| formula | symmetry | method | result |
|---|---|---|---|
| hexagonal Sc3Y | P63/mmc | r2SCAN | avg. Bader vol. (Y) 24.9 Å³; avg. Bader vol. (Sc) 27.4 Å³ |
| monoclinic Ag2GeHgS3Se | Cm | r2SCAN | avg. Bader vol. (Ag) 22.3 Å³; avg. Bader vol. (Hg) 25.6 Å³; avg. Bader vol. (Ge) 14.0 Å³; avg. Bader vol. (Se) 29.7 Å³; avg. Bader vol. (S) 25.7 Å³ |
| monoclinic La2Na3ScSe6 | C2/m | r2SCAN+rVV10 | avg. Bader vol. (Na) 9.7 Å³; avg. Bader vol. (La) 21.7 Å³; avg. Bader vol. (Sc) 11.2 Å³; avg. Bader vol. (Se) 38.6 Å³ |
| orthorhombic Al2K2S10Si3 | Fdd2 | r2SCAN+rVV10 | avg. Bader vol. (K) 23.4 Å³; avg. Bader vol. (Al) 5.2 Å³; avg. Bader vol. (Si) 5.7 Å³; avg. Bader vol. (S) 33.9 Å³ |